DFT results

## rutile tin(IV) oxide in P4$_2$/mnm, substitutional Y on the Sn site, charge +1, spin 1, about C2v symmetry, nucleus: Sn with 6 O at 2.04 to 2.08 Å, 4.76 Å from the atom with the most spin, mean of 4 alike
HSE06 results
remark: the isotropic part lacks core polarization
a$_{iso}$(¹¹⁹Sn): 9.47 MHz
¹¹⁹Sn dipolar hyperfine coupling T (A∥ = a$_{iso}$ + 2T): -0.50 MHz

## m-hafnium dioxide, complex of substitutional Sn on the Hf site and substitutional La on the Hf site, charge 0, spin 1/2, about C1 symmetry, nucleus: Sn with 6 O at 2.00 to 2.13 Å, part of the defect, 2.79 Å from the atom with the most spin
HSE06 results
remark: the isotropic part lacks core polarization
a$_{iso}$(¹¹⁹Sn): 76.4 MHz
¹¹⁹Sn dipolar hyperfine coupling T (A∥ = a$_{iso}$ + 2T): 4.02 MHz

## monoclinic gallia, complex of substitutional Sn on the Ga site and substitutional C on the O site, charge 0, spin 1/2, on the Ga site with 6 O at a mean 2.00 Å and the O site with 3 Ga at a mean 1.87 Å, about Cs symmetry, nucleus: Sn with 1 C at 2.01 Å and 5 O at 2.05 to 2.18 Å, part of the defect, 2.01 Å from the atom with the most spin
r2SCAN on HSE06 geometries results
remark: this charge is never the stable one; the isotropic part lacks core polarization
a$_{iso}$(¹¹⁹Sn): 777 MHz
¹¹⁹Sn dipolar hyperfine coupling T (A∥ = a$_{iso}$ + 2T): -21.6 MHz

## alpha-quartz silicon(IV) oxide, complex of substitutional Sn on the Si site and substitutional P on the Si site, charge 0, spin 1/2, about C1 symmetry, nucleus: Sn with 4 O at 1.96 to 2.17 Å, part of the defect and with the most spin
r2SCAN on HSE06 geometries results
remark: the isotropic part lacks core polarization
a$_{iso}$(¹¹⁹Sn): -17019 MHz
¹¹⁹Sn dipolar hyperfine coupling T (A∥ = a$_{iso}$ + 2T): -205 MHz